[r2SCAN] Ti₂ZnIn (space group P4/mmm, no. 123): 5p orbital population per In atom (occupied states) = 2.9, occupied In 5p band center relative to the Fermi level = -2.91 eV
[r2SCAN] Cu₅O₄(AsO₄)₂ (space group P1̄, no. 2): 3d orbital population per Cu atom (occupied states) = 9.0, centre of gravity of the occupied Cu 3d states with respect to the top of the valence band = -2.82 eV, 4s orbital population per As atom (occupied states) = 0.5, centre of gravity of the occupied As 4s states with respect to the top of the valence band = -9.27 eV, 4p orbital population per As atom (occupied states) = 1.2, centre of gravity of the occupied As 4p states with respect to the top of the valence band = -5.28 eV